According to PBE0@PBE, In$_2$GaAl$_3$N$_6$ (Cm) (-3.6% (001) biaxial strain) has a calculated band gap of 3.26 eV. At the revPBE level, ZrTe (P-6m2) (-0.75% biaxial strain in the (0001) plane) (remark: doubtful) shows a density of states within about 0.2 eV of the Fermi level of 0.148 states/eV per atom. According to HSEsol, TiSnSi$_2$O$_8$ (Pmmn) has a calculated band gap of 3.46 eV. At the PW91 level, an ultrathin sheet of Ge$_2$MoCrTe$_6$ (uniaxial strain of +2% in the sheet plane, transverse to the shortest primitive vector, no Poisson relaxation) shows an electron affinity of 4.79 eV. According to revPBE, SiO$_2$ (I4$_1$/amd) has a formation energy of -2.36 eV/atom. Experimentally, SiO2 (cristobalite) has a formation enthalpy of -909.5 kJ/mol, or -3.142 eV/atom (298 K, marked uncertain). At the DFT-HSE06 level, Sc$_4$C$_2$TeSe (R3m) shows a calculated smallest direct gap of 0.978 eV. At the PBE+D3(BJ) level, ClI2PSb2 (#26) (same cell size and shape as Sb2AsClI2) shows a mean distance to the nearest neighbour of 2.806 Å and a mean distance from the P site to its 3 nearest neighbours of 2.616 Å. According to DFT-PBE, V3Cr3Ga2 (Pmm2) (+3.38% shear strain between [001] and [010]) has a mean distance to the nearest neighbour of 2.375 Å, a shortest distance from Cr to its first shell of neighbours of 2.240 Å and a longest distance from Cr to its first shell of neighbours of 2.933 Å.